C_i at the asymmetric 86° GB (8 -9 1 5)/(4 -3 -1 -15), hcp Ru (site no. 35 of 84 in order of increasing energy from a machine-learning potential, 0.97 solutes per nm²) was studied in RPBE (remark: not checked against measurements), where its segregation energy relative to the most stable bulk Ru site (negative = bound) equals -0.53 eV.